According to r2SCAN meta-GGA, the (131) surface plane of Ca₅MnO₆ (space group C2/m) has an E_surf of 0.76 J m⁻².